First-principles data

Al2 In1 Mg1 Si2(100) surface in Pmn21, no. 31, 6.0 Å film by PBE → vacuum work function 4.11 eV
hexagonal-diamond Ge in P63/mmc, (11-20) surface, 8.0 Å film, hydrogen-capped by HSE06 → calculated Eg (direct) 2.371 eV
Co1 Ge1 Pt1 Si1(100) surface in P21, no. 4, 4.8 Å film by optB86b-vdW (remark: doubtful: it includes the strain energy of another functional's geometry) → surface energy 1.04 J m⁻²
In4SbAsP2 in P-42m by PBE+D3(BJ) → cell volume per atom 28.8 A^3/atom
Ta2WMoSi8 in Cmm2 by RPBE (remark: doubtful: it includes the strain energy of another functional's geometry) → enthalpy of formation -0.38 eV atom⁻¹
C1 In2 S1 in R3m, no. 160, neutral v_C defect, 28-atom cell by PBEsol → calculated largest gap near EF 0.835 eV, calculated E_gap (HOMO-LUMO) 0.000 eV
Ge1 O8 Si1 Sn2 in Immm, no. 71, neutral v_O defect (next to 1 Si and 2 Sn), 24-atom cell, from the pure elements by PBEsol → formation energy 3.97 eV
Al1 C1 Cr1 Ta1 in P-3m1, no. 164, Ti_Ta defect, 25% Ti by r2SCAN → unit-cell parameter a 2.970 Å, cell length c 13.18 Å, average bond length at the dopant site (3 nearest neighbors) 2.076 Å, ΔV/V (per-atom volumes) -0.720 %
Au4 In1 Y1 in F-43m, no. 216 by SCAN → density of states within about 0.4 eV of the Fermi energy 0.215 states/eV per atom
orthorhombic tungsten diphosphide(010) surface, 11.2 Å film by RPBE → density of states within about 0.2 eV of the Fermi energy 0.367 states/eV per atom
CrSiTe3 in R-3, sheet, 1 layer by LDA → VBM depth below vacuum 5.25 eV
Bi2 Ge1 Pb1 Te5 in P1, no. 1 by PBEsol → enthalpy of formation -0.16 eV atom⁻¹
chalcopyrite CdGeAs2 in I-42d, (110) surface, 8.4 Å film by PBEsol+D3(BJ) → calculated Eg (direct) 0.819 eV; vs experimental value: bulk CdGeAs2 (chalcopyrite, I-42d): band gap = 0.55 eV
As1 Bi3 Ca2 Mg4 in P3m1, no. 156 by PBEsol → enthalpy of formation -0.64 eV atom⁻¹
Al1 As3 Ga2(010) surface in Imm2, no. 44, 18.1 Å film by PBEsol → surface energy 0.67 J m⁻²
rock-salt tantalum carbide in Fm-3m, no. 225 by r2SCAN → bulk modulus B 341 GPa; vs experimental value: bulk modulus = 330 GPa